Calculations on W₈Ta₂Hf (C2/m) (uniaxial strain ε = +0.75% along [001]) with r2SCAN yield a first-shell Ta bond distance (max.) of 3.258 angstrom and an avg. transverse strain εT of -0.231 %.
Calculations on Ta₄WCrZr₂C₈ (P1̄) ((001) plane strained biaxially by -3%) with r2SCAN yield a first-shell Ta bond distance (max.) of 2.347 angstrom and a strain along the (001) plane normal of 2.056 %.
With HSE06, we obtain for Ta2O5 (C2/m) (+0.8% uniaxial strain along [001]) a first-shell Ta bond distance (max.) of 2.069 angstrom and an avg. transverse strain εT of -0.164 %.
Calculations on Ta₂Sn₂O₇ (C2/m) ((001) plane strained biaxially by +3%) with r2SCAN yield a first-shell Ta bond distance (max.) of 1.980 angstrom and a strain along the (001) plane normal of -2.903 %.
With r2SCAN, we obtain for TaNa₃F₈ (C2/c) (pressurized to 6 GPa) a first-shell Ta bond distance (max.) of 2.042 angstrom and a (V − V0)/V0 of -8.626 %.
Calculations on Cu₄Ru₂NbTa (Pmm2) with r2SCAN yield a first-shell Ta bond distance (max.) of 2.726 angstrom.
With r2SCAN+D3(BJ), we obtain for TaSe₅ (Cmcm) ((100) plane strained biaxially by +0.5%) a first-shell Ta bond distance (max.) of 2.672 angstrom and a strain along the (100) plane normal of -0.197 %.
With r2SCAN+D3(BJ), we obtain for SnWTa₂S₈ (Cm) (pressurized to 1 GPa) a first-shell Ta bond distance (max.) of 2.493 angstrom and a (V − V0)/V0 of -2.287 %.
With r2SCAN, we obtain for TaSnO₃ (C2) ((100) plane strained biaxially by -0.8%) a first-shell Ta bond distance (max.) of 2.019 angstrom and a strain along the (100) plane normal of 0.632 %.
Calculations on Nb₂Ta₂Ti₂C₃ (C2/m) ((001) plane strained biaxially by -0.75%) with r2SCAN yield a first-shell Ta bond distance (max.) of 2.174 angstrom and a strain along the (001) plane normal of 0.634 %.
With r2SCAN, we obtain for Ta9Cu (Cmmm) (at 3 GPa) a first-shell Ta bond distance (max.) of 3.336 angstrom and a (V − V0)/V0 of -1.490 %.
Calculations on HfTaSnSe6 (Cm) (at 3 GPa) with r2SCAN+D3(BJ) yield a first-shell Ta bond distance (max.) of 2.597 angstrom and a (V − V0)/V0 of -7.221 %.